Computed values

Q: What does r2SCAN+rVV10 give for a bilayer of PtSSe (S-Pt-Se from the bottom) on H-MoTe2 with its upper layer shifted 1/6 of the cell's long diagonal from AbA AbC stacking (sites lettered from the bottom, anions in capitals, strained to a common lattice, AbA BcA is at 1/3) (remark: not checked against measurements)?
A: The E_rel (reference: AbA BcA stacking) is 75.14 meV per unit cell, the spacing of the atomic planes bounding the van der Waals gap is 3.626 Å and the electrostatic potential difference (vacuum above minus vacuum below) is 488.8 mV.